Simulation summary

1. Ni3Si4 (C2/m), (001) surface, 17.9 Å film: HISS (remark: doubtful: it includes the strain energy of another functional's geometry) γ_surf 1.58 J m-2
2. pyrochlore calcium pyroniobate, potassium on the niobium site, 1 in every 8 substituted: SevenNet-l3i5 (machine-learned potential) ΔE_sub 10.86 eV
3. LaAuOS (Cmme), neutral gold vacancy, relative to the pure elements, supercell of 32 atoms: r2SCAN defect formation enthalpy ΔHf 0.76 eV
4. Pb4SnSTe4 (C2/m), neutral tellurium vacancy (next to 3 Pb and 3 Sn), relative to the pure elements, supercell of 30 atoms: HSE06 (remark: doubtful: it includes the strain energy of another functional's geometry) defect formation enthalpy ΔHf 2.23 eV
5. TaNbPd (P4/nmm), (100)-oriented surface, 6.5 Å thick film: WC electronic DOS in a window of about ±0.2 eV centered on the Fermi energy 1.217 states/eV per atom
6. In5GaP6 (C2): r2SCAN+D3(BJ) formation energy -0.38 eV/atom
7. MgHfNiZn (F-43m), cadmium on the magnesium site, 1 in every 8 substituted: PBEsol electronic DOS in a window of about ±0.4 eV centered on the Fermi energy 0.519 states/eV per atom
8. Pd2TeSe6 (P-31m), (0001)-oriented surface, 9.7 Å thick film: MVS electron work function 5.45 eV
9. CaAu2AgZn2 (P-3m1): SG4 (remark: doubtful: it includes the strain energy of another functional's geometry) formation energy -0.37 eV/atom
10. Au6AgIn2Sb (Cm), tin on the indium site (10-fold site), 1 in every 6 substituted: HSE06 electronic DOS in a window of about ±0.4 eV centered on the Fermi energy 0.249 states/eV per atom
11. Ti2Si3 (P63/mmc), neutral titanium vacancy, 40-atom supercell, Si-rich conditions: MACE-MPA-0 (machine-learned potential) defect formation enthalpy ΔHf 2.17 eV
12. MgSc3Ir2 (P4/mmm), calcium on the magnesium site, 1 in every 4 substituted: optB88-vdW electronic DOS in a window of about ±0.4 eV centered on the Fermi energy 0.672 states/eV per atom
13. Zr6C3N2 (C2/m), neutral nitrogen vacancy, relative to the pure elements, supercell of 33 atoms: r2SCAN defect formation enthalpy ΔHf 3.99 eV
14. Ta3Mo2Fe (P4/mmm), (110)-oriented surface, 4.5 Å thick film: PBEsol electronic DOS in a window of about ±0.2 eV centered on the Fermi energy 1.329 states/eV per atom, maximum local spin moment 0.000 μ_B
15. Al2S2Se (I41md): DSH calculated Eg 4.55 eV
16. ScHfIrCo (F-43m): PBEsol calculated Eg 0.00 eV
17. Hf4ZrS4Se6 (Cm), sheet, 1 layer: r2SCAN+rVV10+SOC calculated Eg 0.94 eV
18. Ru4Ir (P-6m2): WC electronic DOS in a window of about ±0.4 eV centered on the Fermi energy 0.841 states/eV per atom
19. tausonite (strontium titanium trioxide), iridium on the titanium site, 1 in every 8 substituted: vdW-DF-cx total magnetic moment per cell 1 μ_B, maximum local spin moment 0.550 μ_B
20. As2SSe2 (C2/m), silicon on the arsenic site (6-fold site), 1 in every 12 substituted: HSE06+D3(BJ) calculated largest eigenvalue gap in the neighborhood of the Fermi level 0.936 eV, calculated highest occupied to lowest unoccupied eigenvalue gap 0.000 eV; vs measured: undoped As2SSe2 (amorphous): optical gap = 1.62 eV (298 K, glass; edge at 15% transmission, 0.178 cm thick (absorption about 8 cm-1), optical transmission)
21. HfZr6N7 (I4/mmm), carbon on the nitrogen site (site 1 of 4), 7.14% C substitution: r2SCAN cell parameter a 3.242 Å, cell length c 32.13 Å, average distance from the impurity site to the 6 nearest atoms 2.284 Å, ΔV/V (per-atom volumes) 0.593 %
22. CoPd2 (C2/m), (001)-oriented surface, 11.9 Å thick film: HISS (remark: doubtful) electron work function 4.55 eV
23. IrPdZnSn (I-4m2), (100)-oriented surface, 12.4 Å thick film: MS0 (remark: doubtful: it includes the strain energy of another functional's geometry) γ_surf 1.33 J m-2
24. MgPd2Cu (C2/m): r2SCAN electronic DOS in a window of about ±0.4 eV centered on the Fermi energy 0.221 states/eV per atom